DFT results

Crystal; Case; Theory; Remark; Result
silver interstitial in amorphous Ni55W45; atom relaxed after insertion at the largest voids, unweighted mean over sites; RPBE on r²SCAN geometries; "not checked against measurements; a learned potential made the glass; other atoms move most in some hops"; transition-state solution energy for the easiest hop, relative to bulk silver 3.16 eV
indium interstitial in amorphous W4N; atom relaxed after insertion at the largest voids, unweighted mean over sites; PBEsol on r²SCAN geometries; "the same calculation in r2SCAN missed its lab check; a learned potential made the glass; a lower path may be missing; other atoms move most in some hops; an estimate, as the glass settled further at some sites; single hops understate the barrier to diffusion"; transition-state solution energy for the easiest hop, relative to bulk indium 4.23 eV